C8H6O4S2 (P-1), gap: HSE06, wavelength: 589, thickness: 500 | an independent-particle absorption spectrum (r2SCAN+D4, shifted to HSE06's gap) | theoretical blueshift of the optical absorption onset from the electronic band gap: 0.01 eV | α(589 nm): 0.00 per μm | photovoltaic efficiency limit for an absorber thickness of 500 nm: 9.6 % | refractive index at a wavelength of 589 nm: 2.04 | Δn at 589 nm: 0.709